Calculated properties

| crystal | space group | case | theory | N(E) within ~0.2 eV of E<sub>F</sub> [states/eV per atom] |
|---|---|---|---|---|
| BaPb3 | R-3m | (0001) surface, 22.6 Å film | r2SCAN+rVV10 | 0.455 |